DFT results

Within transition-state theory on RPBE//r2SCAN+rVV10, the etch step I(g) → I (on its neighbour Ge), with the surface's Ge-Ge (the named bond) parted, and Ge-H formed (the first reaction of I• near the Ge-Ge dimer bond of (*Ge)2(*GeH)GeI) on Ge(100)-(2×1), with one H on each dimer atom (1.28 nm² cell) (remark: r2SCAN+rVV10 missed its lab check on barriers; a barrierless path may exist; another bond may react more easily; semilocal DFT tends to lower or remove radicals' barriers) is found to have a log10 of the rate constant of crossing the barrier in s⁻¹ (from the adsorbed state, 25 °C) of 8.8, a log10 of the rate constant of crossing the barrier in s⁻¹ (from the adsorbed state, 250 °C) of 10.4 and a log10 of the rate constant of crossing the barrier in s⁻¹ (from the adsorbed state, 600 °C) of 11.3.
The reaction O-H* + SiH(NMe2)3 → O-SiH(NMe2)2* + HNMe2 (first ligand exchange) on chlorinated α-Al2O3(0001), with 5.1 terminal Cl and 5.1 bridging OH per nm² (1.37 nm² cell) was studied in transition-state theory on RPBE//r2SCAN+rVV10 (remark: r2SCAN+rVV10 missed its lab check on barriers), where its log10 of the rate constant of crossing the barrier in s⁻¹ (from an intermediate, 100 °C) equals -51.2, its log10 of the rate constant of crossing the barrier in s⁻¹ (from an intermediate, 200 °C) equals -37.6, its log10 of the rate constant of crossing the barrier in s⁻¹ (from an intermediate, 300 °C) equals -28.7 and its log10 of the rate constant of crossing the barrier in s⁻¹ (from an intermediate, 400 °C) equals -22.5.
Within transition-state theory on rev-vdW-DF2//r2SCAN+rVV10, the reaction SbH3(g) → SbH2* + H* (dissociative adsorption) at the two atoms of the upper terrace's last dimer (bare Si and bare Si) on H-covered Si(001)-(2×1) with rebonded SB step edges, apart from the reacting sites (cell cross-section 4.73 nm² parallel to the surface) (remark: r2SCAN+rVV10 missed its lab check on barriers; a barrierless path may exist; a lower path may exist) is found to have a log10 of the rate constant of crossing the barrier in s⁻¹ (from the adsorbed state, 800 °C) of 12.2 and a log10 of the rate constant of crossing the barrier in s⁻¹ (from the adsorbed state, 1000 °C) of 12.2.
The reaction O-H* + Ti(OEt)4 → O-Ti(OEt)3* + EtOH (first ligand exchange) on α-cristobalite SiO2(101) surface with 4.9 single silanol groups/nm² (calculated in a cell of 1.63 square nanometers) was studied in transition-state theory on rev-vdW-DF2//r2SCAN+rVV10 (remark: r2SCAN+rVV10 missed its lab check on barriers; the products lie above the transition state), where its log10 of the rate constant of crossing the barrier in s⁻¹ (from the adsorbed state, 100 °C) equals 9.5, its log10 of the rate constant of crossing the barrier in s⁻¹ (from the adsorbed state, 200 °C) equals 10.2, its log10 of the rate constant of crossing the barrier in s⁻¹ (from the adsorbed state, 300 °C) equals 10.6 and its log10 of the rate constant of crossing the barrier in s⁻¹ (from the adsorbed state, 400 °C) equals 10.9.